We ran r²SCAN+rVV10 on the reaction O-ZnMe* + H2O → O-Zn(OH)* + CH4 (co-reactant's ligand exchange; following O-H* + ZnMe2 → O-ZnMe* + CH4; the grafted Zn is bonded to two O of the surface) on a-InGaZnO4 slab with a surface OH concentration of 6.9 per nm² (in-plane supercell area of 1.16 nm²) (remark: one patch of a glass that a learned potential made) and found that its saddle-point distance R(H···C) of the bond formed in the reaction is 1.34 Å, its saddle-point distance R(Zn···O) of the bond formed in the reaction is 2.57 Å, its TS bond length of the scissile O-H bond is 1.34 Å, its TS bond length of the scissile Zn-C bond is 2.08 Å and its lower bound on the imaginary barrier frequency ω‡ is 1095 cm-1.
When the reaction O-H* + Ti(C5Me5)(OMe)3 → O-Ti(OMe)3* + C5Me5H (first ligand exchange) on α-cristobalite SiO2(101) with 4.9 single silanols per nm² (1.63 nm² cell) is calculated with r²SCAN+rVV10, the saddle-point distance R(H···C) of the bond formed in the reaction is 1.28 Å, the saddle-point distance R(Ti···O) of the bond formed in the reaction is 2.12 Å, the TS bond length of the scissile O-H bond is 1.37 Å, the Ti-C distance at the transition state (a bond that the reaction breaks, shortest of 5) is 2.52 Å, the Ti-C distance at the transition state (a bond that the reaction breaks, longest of 5) is 2.56 Å and the lower bound on the imaginary barrier frequency ω‡ is 577 cm-1.